DFT results

Zr-Pt-Cu-In compound ZrPtCuIn (space group No. 216) / r²SCAN / CIELAB lightness 72 / CIELAB a* (+ red, − green) 3 / CIELAB b* (+ yellow, − blue) 0.00 / colour coordinate C* (CIELAB) 3
WFeNi2 (space group I4/mmm) / r²SCAN / electric field gradient Vzz at W 8.00 ×10²¹ V/m² / EFG asymmetry parameter η at the W site 0.00 / electric field gradient Vzz at Fe 4.09 ×10²¹ V/m² / EFG asymmetry parameter η at the Fe site 0.00 / electric field gradient Vzz at Ni -1.46 ×10²¹ V/m² / EFG asymmetry parameter η at the Ni site 0.00
selenospinel CuRh2Se4 / HSE / theoretical bandgap energy 0.00 eV [experimental value: band gap = 0 eV (spinel, a metal, no gap)]
tetragonal SrMoO4 / GW (G0W0@r2SCAN) / theoretical smallest direct gap 6.23 eV / spectral weight of the quasiparticle peak at the VBM 0.76 / quasi-particle pole strength at the conduction band bottom 0.80 / theoretical electronic band gap Eg with SOC included 6.22 eV / theoretical min. direct gap (incl. SOC) 6.22 eV
copper gold germanide Cu5Au2Ge (space group No. 139) / r²SCAN / absorptive part of the interband relative permittivity at 3 eV 9.2 / absorptive part of the interband relative permittivity at 5 eV 5.9
Fe-Co compound Fe5Co (space group No. 164) / r²SCAN / ΔHf -0.08 eV atom⁻¹
bismuth palladium oxide BiPd6O8 (space group No. 225) / r²SCAN / reflectivity at 450 nm 35 % / reflectivity at 550 nm 30 % / reflectivity at 633 nm 32 % / reflectivity at 650 nm 31 %
Nb-Fe-Ir-Ga compound NbFeIrGa (space group No. 216) / r²SCAN / theoretical bandgap energy 0.00 eV